Computed values

Within rev-vdW-DF2, a sheet of ZrS2 (two layers, parallel, S over a deeper S) is found to have a conduction band minimum below the vacuum level of 5.55 eV.
Within r2SCAN+D3(BJ), a two-dimensional (2D) nanosheet of InTe (indium monotelluride) (parallel-stacked bilayer, Te on top of Te) is found to have a conduction band minimum below the vacuum level of 3.83 eV.
A two-dimensional (2D) nanosheet of GeSe (germanium selenide) (double layer, 180° relative rotation, Ge facing a hollow of the other layer) was studied in r²SCAN (remark: doubtful), where its conduction band minimum below the vacuum level equals 4.38 eV.
Within LDA+SOC, a sheet of GaS (two layers, parallel, S over Ga) is found to have a conduction band minimum below the vacuum level of 4.19 eV.
Within HSE, a two-dimensional (2D) nanosheet of SnS₂ (tin disulfide) (2L, θ = 180°, S aligned over a deeper S atom) is found to have a conduction band minimum below the vacuum level of 5.05 eV.
A sheet of Sb2Se3 was studied in PBE+D3(BJ), where its conduction band minimum below the vacuum level equals 4.81 eV.
Within HSE, a two-dimensional (2D) nanosheet of InSe (indium monoselenide) (2L, θ = 180°, Se atop Se) is found to have a conduction band minimum below the vacuum level of 4.22 eV.
A sheet of PtS2 (two layers, turned 180°, S over a deeper S) was studied in PBE+D3(BJ) (remark: doubtful), where its conduction band minimum below the vacuum level equals 4.62 eV.
A two-dimensional (2D) nanosheet of Bi₂SeTe₂ (2L, θ = 180°, Te atop Te) was studied in r²SCAN (remark: doubtful), where its conduction band minimum below the vacuum level equals 5.11 eV.
Within rVV10, a two-dimensional (2D) nanosheet of BiSbSe₂Te is found to have a conduction band minimum below the vacuum level of 5.02 eV.
Within TPSS, a two-dimensional (2D) nanosheet of WTe₂ (tungsten ditelluride) (180°-twisted bilayer, Te-on-W stacking) is found to have a conduction band minimum below the vacuum level of 3.63 eV.
A two-dimensional (2D) nanosheet of BiSbS₃ (180°-twisted bilayer, S-on-Bi stacking) was studied in PBE+D3(BJ) (remark: doubtful), where its conduction band minimum below the vacuum level equals 5.26 eV.
Within optB86b-vdW, a sheet of MoS2 is found to have a conduction band minimum below the vacuum level of 4.29 eV.
Within r2SCAN+D3(BJ), a two-dimensional (2D) nanosheet of GeSe₂ (germanium diselenide) (parallel-stacked bilayer with Se directly above non-interfacial Se) is found to have a conduction band minimum below the vacuum level of 5.80 eV.
A two-dimensional (2D) nanosheet of ordered GaSe₀.₅S₀.₅ (180°-twisted bilayer, Se-on-Ga stacking) was studied in PBE+D3(BJ) (remark: doubtful), where its conduction band minimum below the vacuum level equals 4.28 eV.
Within PBE+D3(BJ), a sheet of InGaSSe (two layers, turned 180°, S over Ga) (remark: doubtful) is found to have a conduction band minimum below the vacuum level of 4.04 eV.
Within LDA, a two-dimensional (2D) nanosheet of PtSSe (parallel bilayer, Se-on-Pt stacking) (remark: doubtful) is found to have a conduction band minimum below the vacuum level of 5.27 eV.
Within HSE06@PBE, a two-dimensional (2D) nanosheet of MoSe₂ (molybdenum diselenide) (parallel-stacked bilayer, Se on top of Se) is found to have a conduction band minimum below the vacuum level of 3.54 eV.
Within optB86b-vdW, a two-dimensional (2D) nanosheet of HfSe₂ (hafnium diselenide) is found to have a conduction band minimum below the vacuum level of 5.62 eV.
A two-dimensional (2D) nanosheet of ScBiSe₂Te (parallel bilayer, Te-on-Sc stacking) was studied in LDA (remark: doubtful), where its conduction band minimum below the vacuum level equals 6.19 eV.
Within LDA, a two-dimensional (2D) nanosheet of PtSe₂ (platinum diselenide) (parallel bilayer, Se-on-Pt stacking) is found to have a conduction band minimum below the vacuum level of 4.73 eV.
A two-dimensional (2D) nanosheet of SnZnTe₂ (double layer, 180° relative rotation, Te facing a hollow of the other layer) was studied in r2SCAN+D3(BJ) (remark: doubtful), where its conduction band minimum below the vacuum level equals 5.59 eV.
A two-dimensional (2D) nanosheet of Ge₂SbBiSe₅ (180°-twisted bilayer, Se-on-Sb stacking) was studied in HSE, where its conduction band minimum below the vacuum level equals 4.65 eV.
Within rev-vdW-DF2, a two-dimensional (2D) nanosheet of PbBr₂ (lead bromide) (2L, θ = 180°, Br aligned over a deeper Br atom) is found to have a conduction band minimum below the vacuum level of 4.50 eV.